When B₂Co₂Y in I4/mmm, no. 139 ((111)-oriented single crystal, current direction [11̄0], completely diffuse boundary scattering at the surfaces) is calculated with r²SCAN + a Boltzmann size-effect model (remark: not checked against measurements; its bulk resistivity comes from a calculation that missed its lab check), the ρ_film (5 nm, 295 K) is 35.7 μΩ-cm, the ρ_film (10 nm, 295 K) is 24.9 μΩ-cm and the ρ_film (20 nm, 295 K) is 19.4 μΩ-cm.
When the reaction [C4H7O2]* + Hf(NMe2)4 → NMe2* + [C4H7O2]Hf(NMe2)3 (Hf(NMe2)4 = tetrakis(dimethylamido)hafnium) at a full inhibitor layer of butanoic acid (bound by nPrCOOH + NH2* → C4H7O2* + NH3; 4.3 per nm²), less one molecule per cell, on a-Si₃N₄ with 4.3 NH₂/nm² and 4.3 NH/nm² (supercell area of 1.16 nm²) is calculated with r²SCAN+rVV10 (remark: not checked against measurements; a higher saddle may lie on the way; its edge-sharing tetrahedra may be unusually reactive; one patch of a glass that a learned potential made; the slab has a lower form), the transition-state energy relative to the separated reactants is 2.15 eV and the activation barrier relative to the adsorbed state is 2.94 eV.
When the aqueous cleavage of the Si-N bond of SiH-NH at a corner of the cage Si4(NH)6, whose other corners bear H (a cluster model of silicon nitride) by acid hydrolysis with H3O⁺ (3 added explicit waters, c(etchant) = 1 mol/L, along the associative path) is calculated with LC-ωPBE-D3(BJ)/SMD//B3LYP-D4 (remark: this method missed its lab check), the ΔG(separated reactants → reactant complex) at 25 °C is -15.8 kJ/mol, the G(first intermediate, adduct) − G(separated reactants) at 25 °C is -30.3 kJ/mol, the Gibbs energy of the Si–N cleavage/H-transfer transition state TS2 at 25 °C relative to the reactants at infinite separation is -28.3 kJ/mol and the ΔGPC relative to isolated reactants (T = 25 °C) is -119.7 kJ/mol.
We ran r²SCAN+rVV10 on rev-vdW-DF2 geometries on an ordered monolayer of the sulfonic acid C10H5F17O3S (R-SO3H → RSO3* + H*, R = 1H,1H,2H,2H-perfluorodecyl, H* on a surface anion) on pristine m-HfO₂(1̄11) (molecular coverage 3.44 nm⁻², 3 per periodic cell) (remark: this kind of calculation missed its lab check; such changes were mostly too negative) and found that its work function shift ΔΦ on coating (vacuum-level step, excluding band bending) is 0.49 eV.
We ran HSE06 ΔSCF on r²SCAN+rVV10 geometries on a Cl atom (in Cl3Zr; bonded to Zr; accepting an H bond from O; Cl-Zr 2.42 Å; one of 2 alike) of the adsorbed product of the step O-H* + ZrCl4 → O-ZrCl3* + HCl on hydroxylated α-Al2O3(0001), with 15.3 bridging OH per nm² (coverage 0.73 per nm²) (remark: not checked against measurements; the product may have lower forms) and found that its chemical shift ΔEb of the chlorine 2p3/2 binding energy relative to chlorine bonded to zirconium in ZrCl₄ vapour is -3.23 eV.
When gaseous SbH3 (name: antimony trihydride) is calculated with ωB97X-D3(BJ), the vibrational zero-point energy is 0.535 eV.
When wurtzite ZnO with Be on 16.7% of the cation sites (stress-free, one quasi-random Zn40Be8O48 cell, single domain) is calculated with LDA (remark: not checked against measurements), the elastic stiffness constant C11 is 241 GPa, the elastic stiffness constant C12 is 138 GPa, the elastic stiffness constant C13 is 122 GPa, the elastic stiffness constant C33 is 261 GPa and the elastic stiffness constant C44 is 47 GPa.
When an O atom (neighbours Zn at 1.90 Å (which has 4 O), In at 2.09 Å (6 O), In at 2.15 Å (7 O)) in amorphous In-Ga-Zn oxide (In:Ga:Zn = 2:1:1) (defect-free, quenched sample 2, 1 eV broadening, energy scale calibrated to ZnO's measured peak) is calculated with r²SCAN with half a core hole (remark: such values missed their lab check; a learned potential made the glass), the oxygen K-edge XAS onset (0.25 Mb cross-section threshold) is 531.41 eV, the centroid energy of the O K-edge absorption spectrum between 528 and 548 eV is 538.57 eV, the X-ray absorption peak energy Ep (O K edge, 1st of 4 peaks) is 533.2 eV, the O K-edge XAS peak position (peak 2 of 4) is 539.1 eV, the O K-edge photoabsorption peak location (no. 3 of 4) is 543.3 eV and the energy position of peak 4 of 4 in the O K-edge X-ray absorption near-edge structure is 546.0 eV.
We ran r2SCAN on Cl_O in a-Ga₂O₃ (Ga–O bond distances of 1.86, 1.86 and 1.91 Å at this oxygen site before the defect is introduced) (remark: a learned potential made the glass; not checked against measurements; one site in one model) and found that its O vacancy filling energy relative to ½Cl₂ (q = 0 empty, q = +1 filled, EF at the CBM, negative if exothermic) is -1.18 eV and its O vacancy filling energy relative to ½Cl₂ (q = +2 empty, q = +1 filled, EF at the CBM, negative if exothermic) is -3.46 eV.
When gaseous V(SH) (name: (sulfanyl)vanadium) is calculated with ωB97M-V//ωB97X-D3(BJ), the V 4s contribution to the hole orbital after ionisation without geometry relaxation is 50 %, the V 3d contribution to the hole orbital after ionisation without geometry relaxation is 47 % and the RMS radius of the vertically ionized orbital is 1.6 Å.
We ran harmonic transition-state theory on RPBE//rev-vdW-DF2 on the reaction CH3OH* → CH3O* + H* on Co/Si-terminated CoSi2(110) and found that its log10(kf/s⁻¹) at 200 °C is 8.1, its log10(kf/s⁻¹) at 300 °C is 8.9, its log10(kf/s⁻¹) at 400 °C is 9.5, its 300 °C reverse rate constant per site at unit coverages, log10(k/s⁻¹) is 2.1 and its log10 of the fraction of gas-phase collisions with the surface that lead to reaction at 300 °C is -6.2.
When the point defect B_Mg in rutile magnesium difluoride in P4₂/mnm, no. 136 is calculated with G₀W₀@r²SCAN + r²SCAN relaxation energies (remark: the host's gap may be too narrow; not converged with the cell's size; not checked against measurements), the (0/1-) thermodynamic transition level above the valence band edge is 10.06 eV.
When an O atom (bonded to 3 In and 1 Zn; 3.39 Å from the defect) at an O vacancy (charge 0; the missing O was bonded to 2 In and 1 Ga; nearest metals In at 1.7 Å, In at 1.8 Å, Ga at 2.4 Å, Ga at 3.5 Å and In at 3.7 Å) in amorphous phase of InGaZnO₄ (270 K/ps quench) is calculated with r2SCAN (remark: not checked against measurements; a learned potential made the glass; includes a lasting rearrangement of the glass; with the core hole its sign may differ), the O 1s XPS binding energy shift (initial-state approximation) referenced to the mean of all O sites in the defect-free film is 0.23 eV and the initial-state ΔBE(O 1s) vs. the same atom without the defect is 0.08 eV.
We ran RPBE ΔSCF on r²SCAN+rVV10 geometries on a surface Al atom (bonded to 6 Ru and 2 Al, and to Si of the adsorbate; 0.2 Å above the adsorbate-free surface's top heavy atom) beside reacted SiH3(NiPr2) (split into C6H15NSi (on Al and Ru) and 2 × H (on Ru)) on bare RuAl(110) surface (adsorbate coverage of 1.00 per nm²) (remark: its lab check passed, but had no case like this; other products may be lower) and found that its Al 2p3/2 chemical shift referenced to the substrate's own Al 2p3/2 line is 0.66 eV.
We ran optB88-vdW//r²SCAN+rVV10 on the reaction CH3O3S* → CH3O2S* + O* at a full inhibitor layer of methanesulfonic acid (bound by MeSO3H → CH3SO3* + ½ H2; 5.4 per nm²) on Cu (111), bare (supercell area of 1.48 nm²) (remark: r2SCAN+rVV10 missed its lab check on layers' densities and losses; other bonds change too; the initial surface has a lower form) and found that its activation energy Ea is 1.46 eV.
When the band of the twist of SiH2 bonded to two Ge (one mode per cell) at the reacting site after the step SiH2(g) → SiH2* (at the two atoms of one dimer (bare Ge and bare Ge)) on clean 2×1-reconstructed Si(001) surface (simulation cell of 2.4 nm²) is calculated with PBEsol (remark: not checked against measurements; the product may have lower forms; rough, from few k-points), the sum of the two in-plane components of the infrared intensity per cell is 3.1 km/mol.
When S substituting for Ti at the (131) twin boundary in C54 TiSi2 (substituting on the most open Ti site, one solute atom per 0.73 nm², with a the shortest axis and c the longest) is calculated with r2SCAN (remark: not checked against measurements), the energy of the segregated solute minus that of the solute on a substitutional site in bulk TiSi₂ is -0.59 eV.
We ran r²SCAN+rVV10 on a single Ag adatom on the Ag(111) surface (remark: this method missed its lab check on metal adatoms) and found that its atomic adsorption energy with respect to the isolated atom (negative means binding) is -2.398 eV.
When the reaction of MoO₂Br₂ with SiH₂Cl₂ to form MoO₂(SiHCl₂)Br and HBr in the gas phase is calculated with CCSD(T)//ωB97X-D3(BJ) (remark: not checked against measurements; its basis overbinds saddles with such heavy atoms, so the barrier is probably too low), the ΔH‡ (298 K, singlet path, vs. separated reactants) is 162.9 kJ/mol.
We ran r²SCAN+rVV10//rev-vdW-DF2 on SiBr₃I* → SiBr₂I* + Br* on the Si-terminated tetragonal WSi₂(112) surface (remark: not checked against measurements; an adsorbate has partly split) and found that its reaction energy relative to isolated adsorbed species, without coadsorbate interactions is -1.50 eV.
We ran rev-vdW-DF2 on solid Ti2(C6H18N4Si)2(NMe2)4 (C6H18N4Si has SMILES CN(C)[Si]([N-2])(N(C)C)N(C)C) (molecular crystal, space group P-1, 1 formula unit per primitive cell) and found that its crystal density is 1.253 g/cm^3 and its lowest optical phonon frequency ω_opt(Γ) is 36 1/cm.
We ran rev-vdW-DF2 on r²SCAN+rVV10 geometries on the reaction Si-F + HCl → Si-Cl + HF of one molecule with one Si-F bond in fluorosilicate glass (SiOF) with 7% F (modelled as Si36F8O68) (at one 1.58 Å bond picked for a low transition state, with the attacked Si bonded to F at 1.58, O at 1.61, O at 1.61 and O at 1.61 Å, and the leaving F to 1 Si) (remark: barely checked against measurements; the glass is a bond-switching model; probably about 0.2 eV too low, to judge by coupled cluster on molecules) and found that its relative TS energy ΔETS (w.r.t. the gas-phase reactant and guest-free glass) is 1.35 eV and its activation energy relative to the molecule's lowest-energy state next to the bond is 1.69 eV.
We ran r²SCAN ΔSCF on the (C_O + Cl_O) complex in baddeleyite (zirconium(IV) oxide) (charge -1, on the O site with 4 Zr at 2.15 to 2.27 Å and the O site with 3 Zr at 2.05 to 2.16 Å, atom: Zr with 5 O at 2.12 to 2.22 Å, 1 C at 2.19 Å and 1 Cl at 2.43 Å, 2.2 Å from the defect) (remark: such values missed their lab check, which had only other elements) and found that its ΔBE(Zr 3d) vs. defect-free bulk is -1.21 eV, its Zr 3d initial-state CLS vs. defect-free bulk is -0.81 eV and its ΔEB(Zr 3d) due to final-state effects (vs. the pristine host) is -0.40 eV.
We ran r²SCAN+rVV10 on the reaction O-H* + Mo(NtBu)2(NMe2)2 → O-Mo(NtBu)2(NMe2)* + HNMe2 (Mo(NtBu)2(NMe2)2 = bis(tert-butylimido)bis(dimethylamido)molybdenum) at a full inhibitor layer of (dimethylamino)trimethylsilane (bound by SiMe3(NMe2) + H* → SiC3H9* + C2H7N; 2.8 per nm²), less one molecule per cell, on a-SiO₂ with a surface OH coverage of 4.1 per nm² (supercell area of 1.45 nm²) (remark: one patch of a glass that a learned potential made; the slab has a lower form) and found that its Bader partial charge on the reacting O atom in the transition-state structure is -1.57 e, its Bader partial charge on the reacting H atom in the transition-state structure is 0.50 e, its Bader partial charge on the reacting Mo atom in the transition-state structure is 2.25 e and its Bader partial charge on the reacting N atom in the transition-state structure is -1.19 e.
When an O atom (neighbours Zn at 1.96 Å (which has 4 O), In at 2.05 Å (4 O), In at 2.14 Å (5 O); 2.45 Å from the defect) at an O vacancy (charge +2; the missing O was bonded to 2 In and 1 Ga; nearest metals In at 2.2 Å, Ga at 2.5 Å, In at 2.5 Å, Zn at 3.4 Å and In at 3.9 Å) in amorphous phase of In-Ga-Zn-O with 1:1:2 cation stoichiometry (spectral broadening 1 eV, measured ZnO peak used as the energy calibration standard) is calculated with r²SCAN with half a core hole (remark: not checked against measurements; a learned potential made the glass; includes a lasting rearrangement of the glass), the O K-edge XAS peak cross-section (1st of 2 peaks) is 0.74 Mb and the absolute height of the 2nd of 2 peaks in the oxygen K-edge absorption spectrum is 1.10 Mb.
When the reaction Si-CH3 + HBr → Si-Br + CH4 of one molecule with one Si-CH3 bond in hydrogenated amorphous silicon carbon nitride (SiCN:H) with 39 at.% H (model composition Si₃₆N₂₂C₂₈H₅₄) (representative scissile bond of 1.86 Å, attacked Si center bearing 2 N and 2 C, departing C bearing 3 H and 1 Si, angled 110°, 110° and 113° from that bond) is calculated with transition-state theory on r²SCAN+rVV10 (remark: not checked against measurements; the glass is a bond-switching model; may be several orders of magnitude too high; the highest of 2 saddles; no tunnelling or back reaction), the base-10 logarithm of the unimolecular rate constant in s⁻¹ for reaction of the pre-reactive complex at 25 °C is -5.8 and the log10 of the number of reactions per bond per second at 25 °C when equilibrated with the gas at 1 bar is -11.3.
When a w-Al₀.₆₇Sc₀.₃₃N(0001) capacitor (Ir(111) electrodes, shorted, V = 0) (single-domain ordered-alloy slab with 8 cation planes, minority cations forming zigzag chains, fcc iridium strained to fit the slab, atomically abrupt interfaces) is calculated with RPBE on r²SCAN+rVV10 geometries (remark: the same calculation in r2SCAN+rVV10 missed its lab check; includes any change in the interface's bonding), the ΔφBn on switching P from pointing toward the electrode to pointing away from it is -0.42 eV.
When bis(ethylcyclopentadienyl)ruthenium adsorbed on a full inhibitor layer of trimethoxy(propyl)silane (bound by Si(nPr)(OMe)3 → SiC5H13O2* + CH2O* + ½ H2; 2.0 per nm²) on Mo (110), bare (supercell area of 1.54 nm²) is calculated with transition-state theory on optB88-vdW//r²SCAN+rVV10 (remark: not checked against measurements; with estimated vibrations), the activation energy for molecular desorption from the Arrhenius equation at 250 °C is 0.86 eV, the log10 of the rate coefficient for molecular desorption in s⁻¹ at 150 °C is 7.9, the log10 of the rate coefficient for molecular desorption in s⁻¹ at 250 °C is 9.9 and the log10 of the rate coefficient for molecular desorption in s⁻¹ at 350 °C is 11.2.
When the gas-phase dissociative electron attachment e⁻ + Co(CO)2(NO)(N2) → Co(CO)2(NO)⁻ + N2 is calculated with ωB97M-V//ωB97X-D3(BJ) (remark: not checked against measurements; spin-contaminated), the thermodynamic energy threshold E_thr at 0 K is -1.10 eV.
We ran HSE06 on r²SCAN geometries on glide on (111) with slip vector 1/2[11̄0] in zinc monosulfide (ZnS) in F4̄3m, no. 216 (on the shuffle plane) (remark: not checked against measurements) and found that its γ_usf, relaxed parallel as well as perpendicular to the slip plane is 839 mJ/m².
We ran rev-vdW-DF2 on Ta(HBr)(NH)Br₃_ad on N-term. ε-TaN(101̄1) and found that its minimum adsorbate–surface Ta–N distance is 1.98 Å, its shortest bond between an Ta atom of the adsorbate and an Ta atom of the surface is 2.79 Å, its minimum adsorbate–surface Br–Ta distance is 2.70 Å, its minimum adsorbate–surface N–Ta distance is 2.18 Å, its longest Ta-Br bond length in the adsorbate is 2.88 Å and its Br–H bond length in the adsorbate is 1.46 Å.
We ran a collision-limit estimate on PBE0-D3(BJ) on the gas-phase reaction CdH → Cd + H (remark: not checked against measurements) and found that its upper bound on log10(k∞/s⁻¹) at 200 °C is 5.5, its upper bound on log10(k∞/s⁻¹) at 300 °C is 7.0 and its upper bound on log10(k∞/s⁻¹) at 400 °C is 8.1.